First-principles data

At the r²SCAN level, the (110) surface plane of cubic La$_3$Al$_5$O$_{12}$ (lanthanum aluminum oxide) in Ia$\bar{3}$d, No. 230 shows an E$_{vac}$ − E$_{VBM}$ of 6.13 eV.
At the r2SCAN+rVV10 level, the (110) surface of orthorhombic SiS2 in Ibam shows an E$_{vac}$ − E$_{VBM}$ of 6.47 eV.
At the r²SCAN level, the (010) surface of ZnBe2S3 in Cc shows an E$_{vac}$ − E$_{VBM}$ of 6.51 eV.
According to r2SCAN+rVV10, the (001) surface plane of orthorhombic GdSAt in Pmmn, No. 59 (NM calculation) has an E$_{vac}$ − E$_{VBM}$ of 6.37 eV.